DFT results

crystal; symmetry; system; theory; result
CaMgZnAl; F4̄3m, #216; at 6 GPa; hybrid DFT (HSE06); "density of states within about 0.2 eV of the Fermi energy 0.249 states/eV per atom; average electron speed at the Fermi level 10.72 10⁵ m/s"
Ca4YScSe6; C2/m; -; MACE-MPA-0 (machine-learned potential); cell volume per atom 25 Å^3/atom